When an unsupported (0001) film with a thickness of 1.19 nm, made of hexagonal cobalt metal (#194) (6 atomic layers, with 9.6 N atoms/nm² adsorbed in an ordered layer on the top face) is calculated with DFT (PBEsol), the optimized spacing between layers 1 and 2, counted from the top surface is 2.006 Å, the optimized spacing between layers 2 and 3, counted from the top surface is 1.980 Å and the optimized spacing between layers 3 and 4, counted from the top surface is 1.969 Å.
When a free-standing 0.7 nm thick (01-11) film of Ta2N (P-3m1) (9 atomic layers, both faces Ta-terminated and cut 0.18 Å above the next N layer) is calculated with r2SCAN meta-GGA, the relaxed d_1,2 (top layer = 1, negative for inverted layer order) is -0.121 Å, the optimized spacing between layers 2 and 3, counted from the top surface is 0.346 Å and the optimized spacing between layers 3 and 4, counted from the top surface is 1.993 Å.